Calculated properties

DFT (PBEsol) gives tetragonal intermetallic Zr₆AuAg (No. 139) an atomic volume of 20.8 Å^3/atom.